DFT results

## Nb3Ir (space group Pm-3n), Si substituting for Ir, 1 in 8
DFT (r2SCAN) results
substitutional energy: 0.38 eV

## In4Ga3Sb7 (space group R3), Te substituting for Sb (site 2 of 3), 1 in 14
hybrid DFT (HSE06) results
remark: doubtful
substitutional energy: 0.48 eV